Relaxed structures from a DFT study of Te on As's site at the As core of the Lomer edge dislocation in GaAs (F-43m)

They can include metastable forms and reference structures, such as a clean host or a free molecule. Learned potentials proposed many of the starting structures, and made any amorphous part.

The defect in the dipole's cell (As279Ga280Te, charge -1), relaxed in r2SCAN:
560
Lattice="19.9079 -20.1493 -2.0116 19.9108 20.1493 1.9971 0 0 16.0337" pbc="T T T"
As 18.076 -16.458 0.006
As 22.098 -16.525 0.006
Ga 24.439 -12.277 -0.008
Ga 20.457 -12.223 -0.001
Ga 16.549 -12.135 -0.007
Ga 12.634 -11.982 -0.005
As 26.514 -10.891 -0.012
As 22.468 -10.796 -0.007
As 10.618 -10.676 -0.004
As 14.639 -10.676 -0.006
As 18.536 -10.746 -0.007
Ga 8.633 -6.676 -0.003
Ga 12.6 -6.673 -0.005
Ga 16.503 -6.56 -0.006
Ga 20.377 -6.468 -0.008
Ga 24.391 -6.462 -0.009
Ga 28.478 -6.4 -0.011
Ga 32.545 -6.407 -0.012
As 10.615 -5.362 -0.004
As 6.726 -5.225 -0.003
As 14.506 -5.223 -0.005
As 18.36 -5.034 -0.007
As 22.326 -5.023 -0.009
As 26.368 -4.978 -0.008
As 34.662 -4.997 -0.015
As 30.512 -4.884 -0.012
Ga 9.407 -1.24 -0.004
Ga 11.84 -1.242 -0.004
Ga 37.05 -0.866 -0.017
Ga 1.687 -0.831 0.001
Ga 5.581 -0.827 -0.002
Ga 15.684 -0.821 -0.006
Ga 19.697 -0.738 -0.007
Ga 23.736 -0.695 -0.006
Ga 27.795 -0.628 -0.011
Ga 33.205 -0.645 -0.011
Ga 19.997 -17.862 0.175
As 19.563 -19.406 2.031
Ga 18.305 -15.052 2.015
Ga 22.28 -15.107 2.019
As 24.363 -13.725 2
As 20.347 -13.645 2.002
As 16.471 -13.503 2.002
Ga 18.536 -9.352 1.998
Ga 22.468 -9.351 1.998
Ga 26.504 -9.402 1.993
Ga 10.617 -9.333 2
Ga 14.629 -9.33 1.998
As 8.607 -8.018 2.001
As 12.625 -8.015 1.999
As 16.58 -7.929 1.998
As 20.476 -7.893 1.997
As 24.475 -7.923 1.996
As 28.504 -7.894 1.993
Ga 10.616 -4.03 2
Ga 6.848 -3.865 2.002
Ga 14.392 -3.862 1.999
Ga 18.167 -3.62 1.997
Ga 22.138 -3.59 1.995
Ga 34.763 -3.558 2.004
Ga 26.231 -3.518 1.997
Ga 30.507 -3.385 1.996
As 8.792 -2.511 2
As 12.442 -2.516 2.001
As 5.123 -2.213 2.003
As 16.114 -2.213 1.998
As 36.943 -2.176 2.036
As 20.053 -2.143 1.997
As 24.064 -2.116 1.998
As 28.218 -2.015 1.994
As 32.8 -2.025 1.998
Ga 8.2 1.91 2.004
Ga 13.056 1.906 2
Ga 4.083 2.101 2.022
Ga 17.182 2.1 1.997
Ga 21.196 2.148 1.998
Ga 25.113 2.215 1.995
Ga 35.95 2.208 2.005
Ga 28.791 2.675 1.998
Ga 32.264 2.666 1.991
As 10.621 3.103 2.001
As 6.256 3.47 2.004
As 14.994 3.466 1.999
As 19.1 3.584 1.999
As 23.059 3.655 1.996
As 26.769 3.932 1.996
As 34.29 3.926 1.99
As 30.532 4.269 1.993
Ga 8.602 7.714 2.001
Ga 12.631 7.71 2
Ga 16.707 7.858 1.999
Ga 20.694 7.906 1.996
Ga 24.596 8.007 1.997
Ga 28.513 8.166 1.994
As 10.616 9.232 2
As 14.629 9.251 2.001
As 18.681 9.339 1.997
As 22.608 9.397 1.997
As 26.505 9.469 1.995
Ga 24.643 13.585 1.995
Ga 16.736 13.671 1.999
Ga 20.769 13.669 1.997
As 18.81 15.11 1.998
As 22.782 15.112 1.996
Ga 19.958 -17.984 4.022
As 22.056 -16.555 4.003
As 18.093 -16.481 4.005
Ga 24.442 -12.274 4.004
Ga 20.456 -12.225 4.006
Ga 16.546 -12.129 4.007
Ga 12.633 -11.981 4.003
As 26.516 -10.888 3.999
As 22.467 -10.796 4.003
As 10.617 -10.675 4.004
As 14.636 -10.672 4.004
As 18.535 -10.745 4.002
Ga 8.634 -6.677 4.005
Ga 12.6 -6.672 4.003
Ga 16.503 -6.559 4.002
Ga 20.377 -6.468 4.001
Ga 24.392 -6.461 4
Ga 28.479 -6.399 3.998
Ga 32.547 -6.408 4.002
As 10.615 -5.362 4.004
As 6.727 -5.225 4.006
As 14.506 -5.223 4.003
As 18.36 -5.034 4.002
As 22.327 -5.023 4
As 26.369 -4.978 4.001
As 34.664 -5 4.008
As 30.514 -4.885 4
Ga 9.404 -1.239 4.005
Ga 11.838 -1.24 4.005
Ga 5.566 -0.824 4.009
Ga 15.684 -0.821 4.003
Ga 1.561 -0.731 4.018
Ga 19.697 -0.738 4.001
Ga 23.737 -0.696 4.002
Ga 37.292 -0.692 4.004
Ga 27.798 -0.626 3.998
Ga 33.239 -0.637 3.999
As 7.757 0.53 4.007
As 13.485 0.527 4.004
As 3.693 0.7 4.018
As 17.557 0.697 4.001
As 21.591 0.748 4.002
As 25.615 0.836 3.999
As 35.431 0.844 4.004
As 29.28 1.335 4
As 31.769 1.332 3.995
Ga 10.62 4.629 4.006
Ga 6.413 4.914 4.011
Ga 14.831 4.907 4.003
Ga 18.885 5.006 4.003
Ga 22.84 5.064 4
Ga 26.679 5.303 4.001
Ga 34.376 5.301 3.996
Ga 30.529 5.569 3.997
As 8.588 6.21 4.006
As 12.651 6.206 4.004
As 16.796 6.406 4.004
As 20.806 6.487 4.001
As 24.664 6.632 4.001
As 28.519 6.833 3.998
As 32.538 6.833 3.996
Ga 10.611 10.737 4.005
Ga 14.631 10.738 4.006
Ga 18.676 10.784 4.001
Ga 22.609 10.789 4.001
Ga 26.515 10.814 3.999
As 12.627 12.25 4.006
As 16.665 12.215 4.004
As 20.666 12.248 4.002
As 24.563 12.216 3.999
Ga 18.998 16.537 3.998
Ga 22.987 16.514 4.008
As 21.095 17.998 4.017
As 19.555 -19.402 6.003
Ga 18.312 -15.069 6.007
Ga 22.268 -15.126 6.002
As 24.354 -13.733 6.002
As 20.345 -13.649 6.006
As 16.478 -13.513 6.005
Ga 22.468 -9.35 6.005
Ga 26.507 -9.399 6.001
Ga 10.617 -9.333 6.008
Ga 14.626 -9.325 6.007
Ga 18.536 -9.35 6.005
As 8.607 -8.018 6.01
As 12.622 -8.012 6.008
As 16.58 -7.928 6.007
As 20.477 -7.892 6.005
As 24.476 -7.922 6.004
As 28.506 -7.892 6.002
Ga 10.617 -4.03 6.009
Ga 6.847 -3.864 6.01
Ga 14.391 -3.862 6.008
Ga 18.167 -3.62 6.006
Ga 22.139 -3.59 6.004
Ga 26.233 -3.517 6.005
Ga 34.801 -3.522 6
Ga 30.517 -3.379 6.002
As 8.793 -2.512 6.009
As 12.441 -2.515 6.009
As 5.123 -2.214 6.012
As 16.114 -2.213 6.007
As 20.053 -2.143 6.005
As 24.065 -2.116 6.006
As 36.983 -2.123 6
As 28.221 -2.014 6.002
As 32.816 -2.017 6.004
Ga 8.194 1.911 6.011
Ga 13.054 1.907 6.008
Ga 4.068 2.11 6.02
Ga 17.182 2.1 6.005
Ga 21.196 2.148 6.006
Ga 25.114 2.214 6.004
Ga 35.953 2.221 6.006
Ga 28.793 2.673 6.005
Ga 32.264 2.669 5.999
As 10.62 3.102 6.009
As 6.251 3.47 6.013
As 14.994 3.465 6.007
As 19.1 3.584 6.008
As 23.06 3.654 6.004
As 26.77 3.931 6.004
As 34.287 3.929 6
As 30.53 4.269 6.001
Ga 8.603 7.715 6.01
Ga 12.632 7.71 6.009
Ga 16.708 7.858 6.008
Ga 20.694 7.907 6.005
Ga 24.595 8.007 6.005
Ga 28.513 8.167 6.002
As 10.617 9.232 6.009
As 14.63 9.251 6.01
As 18.681 9.34 6.006
As 22.608 9.397 6.005
As 26.504 9.469 6.003
Ga 24.646 13.582 6.005
Ga 16.745 13.676 6.008
Ga 20.766 13.671 6.007
As 18.815 15.12 6.01
As 22.785 15.107 6.01
Ga 19.958 -17.984 7.985
As 22.056 -16.556 8.001
As 18.092 -16.481 8.009
Ga 24.442 -12.274 8.001
Ga 20.456 -12.225 8.006
Ga 16.546 -12.129 8.004
Ga 12.633 -11.981 8.012
As 26.516 -10.889 8.003
As 22.467 -10.796 8.008
As 10.617 -10.675 8.013
As 14.636 -10.672 8.01
As 18.536 -10.745 8.008
Ga 8.634 -6.677 8.014
Ga 12.6 -6.672 8.013
Ga 16.503 -6.559 8.011
Ga 20.377 -6.468 8.009
Ga 24.393 -6.461 8.008
Ga 28.482 -6.397 8.006
Ga 32.557 -6.397 8.005
As 10.615 -5.362 8.014
As 6.728 -5.225 8.014
As 14.506 -5.223 8.012
As 18.36 -5.034 8.01
As 22.327 -5.023 8.008
As 26.37 -4.977 8.009
As 34.677 -4.984 8.002
As 30.518 -4.881 8.006
Ga 9.403 -1.238 8.013
Ga 11.837 -1.239 8.013
Ga 5.56 -0.819 8.015
Ga 15.684 -0.821 8.011
Ga 1.545 -0.734 8.017
Ga 19.697 -0.738 8.01
Ga 23.737 -0.696 8.01
Ga 37.311 -0.693 8
Ga 27.799 -0.626 8.006
Ga 33.252 -0.629 8.006
As 7.755 0.53 8.014
As 13.485 0.527 8.012
As 3.684 0.7 8.017
As 17.557 0.697 8.009
As 21.591 0.748 8.011
As 25.615 0.836 8.008
As 35.441 0.843 8.005
As 29.282 1.334 8.009
As 31.772 1.333 8.003
Ga 10.62 4.629 8.013
Ga 6.411 4.916 8.015
Ga 14.831 4.907 8.011
Ga 18.885 5.006 8.012
Ga 22.841 5.064 8.008
Ga 26.68 5.302 8.008
Ga 34.376 5.304 8.003
Ga 30.529 5.569 8.005
As 8.587 6.209 8.013
As 12.652 6.206 8.012
As 16.797 6.406 8.012
As 20.806 6.487 8.009
As 24.665 6.631 8.009
As 28.519 6.833 8.006
As 32.537 6.835 8.005
Ga 10.612 10.737 8.015
Ga 14.635 10.74 8.014
Ga 18.677 10.785 8.011
Ga 22.608 10.79 8.01
Ga 26.516 10.813 8.008
As 12.629 12.25 8.017
As 16.668 12.218 8.013
As 20.666 12.249 8.011
As 24.564 12.215 8.009
Ga 22.982 16.527 8.01
Ga 19.005 16.556 8.012
As 21.093 18.006 8.011
As 19.563 -19.406 9.975
Ga 18.305 -15.052 9.998
Ga 22.28 -15.108 9.985
As 24.363 -13.725 10.004
As 20.347 -13.645 10.01
As 16.471 -13.503 10.009
Ga 18.536 -9.352 10.012
Ga 22.468 -9.351 10.012
Ga 26.505 -9.403 10.008
Ga 10.618 -9.333 10.017
Ga 14.629 -9.33 10.016
As 8.607 -8.018 10.018
As 12.625 -8.015 10.017
As 16.58 -7.929 10.015
As 20.477 -7.893 10.013
As 24.476 -7.923 10.012
As 28.505 -7.895 10.009
Ga 10.617 -4.03 10.017
Ga 6.847 -3.864 10.017
Ga 14.391 -3.861 10.016
Ga 18.167 -3.62 10.014
Ga 22.139 -3.59 10.012
Ga 26.233 -3.518 10.014
Ga 34.801 -3.523 10.004
Ga 30.517 -3.379 10.009
As 8.793 -2.512 10.017
As 12.441 -2.515 10.017
As 5.123 -2.214 10.017
As 16.114 -2.213 10.015
As 20.053 -2.143 10.014
As 24.065 -2.116 10.015
As 36.982 -2.122 10
As 28.221 -2.014 10.011
As 32.817 -2.017 10.007
Ga 8.194 1.911 10.017
Ga 13.054 1.907 10.016
Ga 4.068 2.11 10.013
Ga 17.182 2.1 10.014
Ga 21.196 2.148 10.015
Ga 25.114 2.214 10.012
Ga 35.953 2.221 10.003
Ga 28.793 2.673 10.013
Ga 32.264 2.67 10.006
As 10.62 3.102 10.017
As 6.251 3.47 10.017
As 14.994 3.465 10.015
As 19.1 3.584 10.016
As 23.06 3.654 10.013
As 26.77 3.931 10.012
As 34.287 3.93 10.007
As 30.53 4.27 10.01
Ga 8.603 7.714 10.016
Ga 12.632 7.71 10.017
Ga 16.708 7.858 10.016
Ga 20.694 7.906 10.013
Ga 24.596 8.007 10.013
Ga 28.513 8.166 10.011
As 10.617 9.23 10.017
As 14.631 9.251 10.017
As 18.681 9.339 10.014
As 22.608 9.397 10.013
As 26.505 9.468 10.012
Ga 24.643 13.586 10.012
Ga 16.748 13.681 10.016
Ga 20.767 13.676 10.014
As 18.815 15.123 10.015
As 22.784 15.112 10.012
Ga 19.996 -17.863 11.833
As 18.076 -16.459 12.007
As 22.098 -16.525 11.998
Ga 24.439 -12.277 12.013
Ga 20.457 -12.223 12.012
Ga 16.549 -12.135 12.018
Ga 12.634 -11.982 12.021
As 26.514 -10.891 12.013
As 22.468 -10.796 12.017
As 10.618 -10.676 12.021
As 14.639 -10.676 12.02
As 18.536 -10.746 12.017
Ga 8.634 -6.676 12.022
Ga 12.6 -6.673 12.02
Ga 16.503 -6.56 12.019
Ga 20.377 -6.468 12.017
Ga 24.392 -6.462 12.016
Ga 28.479 -6.4 12.013
Ga 32.547 -6.409 12.007
As 10.615 -5.362 12.021
As 6.728 -5.225 12.022
As 14.506 -5.223 12.02
As 18.36 -5.034 12.019
As 22.327 -5.023 12.016
As 26.369 -4.978 12.018
As 34.663 -5 11.996
As 30.514 -4.885 12.011
Ga 9.404 -1.239 12.021
Ga 11.838 -1.24 12.021
Ga 5.566 -0.823 12.02
Ga 15.684 -0.821 12.019
Ga 1.561 -0.731 12.016
Ga 19.697 -0.738 12.018
Ga 23.737 -0.696 12.019
Ga 37.292 -0.692 11.996
Ga 27.798 -0.626 12.014
Ga 33.239 -0.636 12.012
As 7.757 0.53 12.021
As 13.485 0.527 12.02
As 3.692 0.7 12.016
As 17.557 0.697 12.018
As 21.591 0.748 12.019
As 25.615 0.836 12.016
As 35.431 0.844 12.006
As 29.28 1.335 12.017
As 31.769 1.332 12.01
Ga 10.62 4.629 12.02
Ga 6.413 4.914 12.019
Ga 14.831 4.907 12.02
Ga 18.885 5.006 12.02
Ga 22.84 5.064 12.017
Ga 26.679 5.303 12.016
Ga 34.376 5.301 12.01
Ga 30.529 5.569 12.014
As 8.588 6.209 12.021
As 12.652 6.205 12.021
As 16.797 6.406 12.021
As 20.806 6.487 12.017
As 24.664 6.632 12.017
As 28.519 6.833 12.015
As 32.538 6.834 12.014
Ga 10.611 10.736 12.019
Ga 14.634 10.74 12.021
Ga 18.677 10.785 12.018
Ga 22.609 10.79 12.017
Ga 26.516 10.813 12.015
As 12.629 12.249 12.017
As 16.667 12.217 12.018
As 20.666 12.249 12.016
As 24.564 12.215 12.015
Ga 22.981 16.527 12.015
Ga 19.005 16.556 12.019
As 21.093 18.006 12.018
Te 19.503 -19.39 14.02
Ga 18.324 -15.061 14.023
Ga 22.268 -15.108 14.019
As 24.359 -13.731 14.019
As 20.347 -13.639 14.023
As 16.481 -13.516 14.022
Ga 18.537 -9.352 14.022
Ga 22.468 -9.352 14.022
Ga 26.504 -9.403 14.017
Ga 10.617 -9.333 14.025
Ga 14.629 -9.329 14.024
As 8.607 -8.018 14.026
As 12.625 -8.015 14.025
As 16.581 -7.929 14.023
As 20.477 -7.893 14.022
As 24.475 -7.923 14.02
As 28.504 -7.894 14.018
Ga 10.617 -4.03 14.025
Ga 6.848 -3.865 14.026
Ga 14.392 -3.862 14.024
Ga 18.167 -3.621 14.023
Ga 22.138 -3.591 14.021
Ga 34.763 -3.558 14
Ga 26.231 -3.518 14.021
Ga 30.507 -3.385 14.015
As 8.793 -2.512 14.025
As 12.442 -2.516 14.025
As 5.123 -2.213 14.026
As 16.114 -2.213 14.023
As 36.943 -2.176 13.965
As 20.053 -2.143 14.022
As 24.064 -2.116 14.023
As 28.217 -2.015 14.018
As 32.8 -2.025 14.013
Ga 8.199 1.91 14.024
Ga 13.056 1.906 14.024
Ga 4.083 2.102 14.011
Ga 17.182 2.1 14.022
Ga 21.196 2.148 14.023
Ga 25.113 2.215 14.02
Ga 35.949 2.208 14.005
Ga 28.791 2.675 14.02
Ga 32.264 2.666 14.014
As 10.621 3.102 14.025
As 6.256 3.47 14.026
As 14.994 3.466 14.024
As 19.1 3.584 14.025
As 23.059 3.654 14.021
As 26.769 3.932 14.02
As 34.29 3.926 14.016
As 30.532 4.269 14.018
Ga 8.602 7.714 14.025
Ga 12.631 7.71 14.025
Ga 16.708 7.858 14.024
Ga 20.694 7.907 14.022
Ga 24.596 8.007 14.021
Ga 28.513 8.167 14.019
As 10.616 9.232 14.025
As 14.63 9.251 14.025
As 18.681 9.34 14.022
As 22.608 9.397 14.021
As 26.505 9.469 14.02
Ga 24.646 13.582 14.019
Ga 16.745 13.676 14.023
Ga 20.766 13.671 14.021
As 18.815 15.119 14.02
As 22.785 15.107 14.015
As 7.764 0.531 16.031
As 13.485 0.527 16.029
As 3.714 0.71 16.034
As 17.557 0.697 16.026
As 21.59 0.748 16.028
As 25.613 0.837 16.024
As 35.385 0.857 16.022
As 29.272 1.338 16.026
As 31.756 1.333 16.019
Ga 10.619 4.628 16.03
Ga 6.412 4.912 16.032
Ga 14.831 4.907 16.028
Ga 18.885 5.006 16.029
Ga 22.841 5.064 16.025
Ga 26.68 5.302 16.025
Ga 34.378 5.3 16.02
Ga 30.53 5.569 16.023
As 8.587 6.209 16.03
As 12.651 6.206 16.029
As 16.796 6.406 16.029
As 20.806 6.487 16.026
As 24.665 6.632 16.026
As 28.52 6.833 16.023
As 32.54 6.833 16.022
Ga 10.61 10.736 16.029
Ga 14.631 10.738 16.029
Ga 18.676 10.784 16.027
Ga 22.609 10.789 16.026
Ga 26.515 10.814 16.024
As 12.627 12.25 16.027
As 16.664 12.215 16.026
As 20.666 12.248 16.025
As 24.563 12.216 16.024
Ga 18.999 16.537 16.033
Ga 22.986 16.515 16.017
As 21.095 17.998 16.012
